First-principles data

Calculations on a (100) slab of strontium indium oxide (Sr2In2O5) (space group C2/m, #12) (14.4-Å-thick slab) with mBEEF yield a conduction band minimum below the vacuum level of 2.4 eV.
With HISS, we obtain for an ultrathin sheet of In2TeSe (space group Cm, #8) (4-layer) (remark: doubtful) a conduction band minimum below the vacuum level of 4.1 eV.
Calculations on a (001) slab of copper zirconium sulfide (Cu2ZrS3) (space group C2/m, #12) (12.8-Å-thick slab) with BEEF-vdW yield a conduction band minimum below the vacuum level of 4.3 eV.
Calculations on a (100) slab of cadmium zinc oxide (CdZn2O3) (space group I-4m2, #119) (6.6-Å-thick slab) with PBEsol yield a conduction band minimum below the vacuum level of 5.0 eV.
With BEEF-vdW, we obtain for a (001) slab of yttrium aluminum oxide (YAlO3) (space group Pnma, #62) (7.7-Å-thick slab) a conduction band minimum below the vacuum level of 3.2 eV.
With HSE06, we obtain for a (001) slab of Na6MgSn2 intermetallic (space group C2/m, #12) (9.2-Å-thick slab) a conduction band minimum below the vacuum level of 2.6 eV.
With r²SCAN+rVV10, we obtain for a (11-20) slab of lithium radium iron fluoride (LiRaFeF6) (space group P312, #149) (10.6-Å-thick slab) a conduction band minimum below the vacuum level of 5.0 eV.
With PBEsol, we obtain for the (100) surface of In5PAs2Sb2 (space group I-4m2) (6.6 Å film) a conduction band minimum below the vacuum level of 4.5 eV.